DFT results

The (10-12) surface of Si3Te2Se (P-3m1) was studied in r2SCAN+rVV10, where its surface energy per unit area equals 0.36 J/m^2.
Li4Ni3Co(PO4)4 (#6) was studied in r2SCAN+U, where its ΔH_f equals -2.27 eV atom⁻¹.